Q: What does DFT (r2SCAN) give for a CoSbSe(1 0 1) slab in Pmn2$_1$?
A: The r2SCAN molecular adsorption energy of H$_2$ is -0.24 eV.

Task: estimate the DFT (r2SCAN) result for a NaTiSe$_4$(1 1 0) slab in P2$_1$/c.
Answer: r2SCAN molecular adsorption energy of H$_2$ -0.09 eV

Task: estimate the DFT (r2SCAN) result for a Ni$_4$Cu$_7$Zn(0001) slab in P6$_3$.
Answer: r2SCAN molecular adsorption energy of H$_2$ -0.49 eV

Task: estimate the DFT (r2SCAN) result for a Ba$_2$ThO$_4$(0 1 0) slab in Pbam.
Answer: r2SCAN molecular adsorption energy of H$_2$ -0.12 eV

Q: What does DFT (r2SCAN) give for a Sr$_5$CaSi$_2$O$_{10}$(1 0 0) slab in P2$_1$?
A: The r2SCAN molecular adsorption energy of H$_2$ is -0.17 eV.

Q: What does DFT (r2SCAN) give for a TaMoO$_4$(0 0 1) slab in Pbcn?
A: The r2SCAN molecular adsorption energy of H$_2$ is -0.38 eV.

Q: What does DFT (r2SCAN) give for a La$_2$YAlBr$_3$(1 0 0) slab in P4/mmm?
A: The r2SCAN molecular adsorption energy of H$_2$ is -0.32 eV.

Q: What does DFT (r2SCAN) give for the (010) surface of Sr4Ru4O11 in Pm?
A: The r2SCAN molecular adsorption energy of H$_2$ is -0.10 eV.

Q: What does DFT (r2SCAN) give for a Li$_4$MgO$_3$(1 1 2) slab in P2/c?
A: The r2SCAN molecular adsorption energy of H$_2$ is -0.08 eV.

Q: What does DFT (r2SCAN) give for the (011) surface of RuP in Pnma?
A: The r2SCAN molecular adsorption energy of H$_2$ is -0.23 eV.

Task: estimate the DFT (r2SCAN) result for the (010) surface of beta-Li3TaO4 in C2/c.
Answer: r2SCAN molecular adsorption energy of H$_2$ -0.07 eV

Q: What does DFT (r2SCAN) give for the (0001) surface of Y5Si3 in P63/mcm?
A: The r2SCAN molecular adsorption energy of H$_2$ is -0.15 eV.

Task: estimate the DFT (r2SCAN) result for a MgTiV$_4$O$_9$(01$\bar{1}$2) slab in P$\bar{3}$.
Answer: r2SCAN molecular adsorption energy of H$_2$ -0.27 eV

Q: What does DFT (r2SCAN) give for an ordered Hf$_{0.5}$Zr$_{0.5}$O$_2$(1 0 0) slab in I$\bar{4}$m2?
A: The r2SCAN molecular adsorption energy of H$_2$ is -0.13 eV.

Q: What does DFT (r2SCAN) give for an Ir$_4$Ge$_3$Sb$_6$Se$_3$(02$\bar{2}$1) slab in R$\bar{3}$?
A: The r2SCAN molecular adsorption energy of H$_2$ is -0.73 eV.

Task: estimate the DFT (r2SCAN) result for a LiRhSn(0 1 0) slab in Cmcm.
Answer: r2SCAN molecular adsorption energy of H$_2$ -0.08 eV

Q: What does DFT (r2SCAN) give for a BaAcSiO$_3$N(1 0 1) slab in P2$_1$/c?
A: The r2SCAN molecular adsorption energy of H$_2$ is -0.14 eV.

Q: What does DFT (r2SCAN) give for a lambda-ditantalum pentoxide(0 1 0) slab?
A: The r2SCAN molecular adsorption energy of H$_2$ is -0.13 eV.

Task: estimate the DFT (r2SCAN) result for a Na$_3$Ca$_2$TaO$_6$(1 0 3) slab in Fddd.
Answer: r2SCAN molecular adsorption energy of H$_2$ -0.08 eV

Task: estimate the DFT (r2SCAN) result for a NiCu$_{11}$Ge$_4$(0 1 0) slab in P2$_1$/m.
Answer: r2SCAN molecular adsorption energy of H$_2$ -0.21 eV

Task: estimate the DFT (r2SCAN) result for a half-Heusler ScNiSb(1 0 0) slab in F$\bar{4}$3m.
Answer: r2SCAN molecular adsorption energy of H$_2$ -0.79 eV

Q: What does DFT (r2SCAN) give for a Ti$_2$Te$_3$(2$\bar{1}$$\bar{1}$6) slab in R$\bar{3}$?
A: The r2SCAN molecular adsorption energy of H$_2$ is -0.30 eV.

Task: estimate the DFT (r2SCAN) result for a Sc$_4$GeS$_2$(1 3 0) slab in Cmcm.
Answer: r2SCAN molecular adsorption energy of H$_2$ -0.24 eV

Task: estimate the DFT (r2SCAN) result for an indium orthovanadate-V(0 1 0) slab.
Answer: r2SCAN molecular adsorption energy of H$_2$ -0.07 eV